| compound | symmetry | case | method | remark | relative energy E$_{rel}$ vs. the WC-type polymorph [meV/atom] |
|---|---|---|---|---|---|
| WN (tungsten mononitride) | #216 | - | PET-OMat-S (machine-learned potential) | - | 303.1 |
| MoP (molybdenum phosphide) | #194 | P63/mmc starting geometry | DFT-LDA | doubtful: it includes the strain energy of another functional's geometry | 23.67 |
| NbN (niobium nitride) | #225 | - | MACE-MPA-0 (machine-learned potential) | - | 158.4 |
| WP | F-43m | - | WC | doubtful: it includes the strain energy of another functional's geometry | 1091 |